DFT results

DFT-r2SCAN run on MnCoAl2 (I4/mmm) finished: B0 = 140 GPa
DFT-r2SCAN run on yttrium molybdenum nitride (YMoN3) (#11) finished: B0 = 133 GPa